With MACE-MPA-0 (machine-learned potential), we obtain for As replacing Se in MgHg3Se2Te2 in Cmm2 (site fraction 1/8) a substitution energy of 1.04 eV.

With PET-MAD-S 1.6+D3(BJ) (machine-learned potential), we obtain for In replacing Sb in tetradymite-type Sb2SeTe2 (site fraction 1/14) a substitution energy of -0.81 eV.

Calculations on Mn3Co4Ga in I4/mmm with PBEsol yield a magnetic moment of 1.50 μB/atom.

Calculations on neutral antisite S on the Te sublattice in MgCdSTe in Pmm2 (32-atom supercell, referenced to the pure elements) with vdW-DF2 yield a formation energy of -1.05 eV.

With r²SCAN+D3(BJ), we obtain for a neutral As-site vacancy (site 4 of 4) in As2OS2 in P1 (cell size N_atoms = 30) a calculated widest gap near the Fermi level of 1.216 eV and a calculated gap between filled and empty levels of 0.343 eV.

Calculations on MgNbPt2 in P4/mmm with r²SCAN yield a calculated band gap of 0.00 eV.

With PBEsol, we obtain for a (110)-oriented slab of MgScAu2 (approx. thickness 9 Å, Zn instead of the outermost Au) a mean distance to the nearest neighbour of 2.794 Å, a height between the outermost atoms of 7.080 Å and a distance from a replaced site to the nearest atom of the rest of the film of 2.789 Å.

With rVV10, we obtain for Sb replacing S (6-fold site) in PbSnS2 in R3m (site fraction 1/14) a substitution energy of 1.83 eV.